Computed values

r2SCAN run on CaNiGa2 in Cmcm, (130) surface, no spin finished: work function = 3.59 eV
r2SCAN run on Al2Si2O7 in P-1 finished: net moment = 0.00 μB/atom